Computed values

HCO adsorbed on Mo(110) already carrying 5.3 Cl adatoms per square nanometre, 1.12 nm² of surface per periodic cell by rev-vdW-DF2 (remark: the layer rearranges into a higher form than its reference, and a lower one may exist) => shortest adsorbate-to-substrate C–Mo bond distance 2.14 angstrom, shortest adsorbate-to-substrate O–Mo bond distance 2.08 angstrom, d_C–H of the adsorbed species 1.10 angstrom, d_C–O of the adsorbed species 1.40 angstrom
tmm adsorbed on Mo/N-terminated β-Mo2N(001), tmm: trimethylenemethane by rev-vdW-DF2 (remark: the program warned about an electronic state) => shortest adsorbate-to-substrate C–Mo bond distance 2.24 angstrom, longest C-C bond length in the adsorbate 1.47 angstrom
CO adsorbate on a tetragonal MoSi2(112) slab with Si termination and a pre-existing Cl adlayer of 2.4 atoms nm⁻², 1.65 nm² of surface per periodic cell by rev-vdW-DF2 => shortest adsorbate-to-substrate C–Mo bond distance 2.01 angstrom, d_C–O of the adsorbed species 1.16 angstrom